Simulation summary

compound	system	method	remark	infrared intensity (per cell, summed over both in-plane directions) [km/mol]
α-cristobalite SiO$_{2}$(101) surface with 4.9 single silanol groups per nm²	band of the antisymmetric deformation of CH3 bonded to Ga (4 modes per cell) at the reacting site after the step Hf-O-H* + GaMe3 → Hf-O-GaMe2* + CH4 (earlier: HfCl4 binds at O-H and loses Cl as HCl, then H2O replaces the grafted group's Cl with OH, releasing HCl (three times)), 1.6 nm² cell	PBEsol	not checked against measurements; the product may have lower forms; rough, from few k-points	5.1